First-principles data

Calculations on potassium tetrafluorogallate (KGaF4) [I-4m2] with DFT-PBE yield an enthalpy of formation of -2.62 eV/atom. Calculations on GeO8Ti3 [R3m] with MACE-MPA-0 (machine-learned potential) yield an enthalpy of formation of -2.81 eV/atom.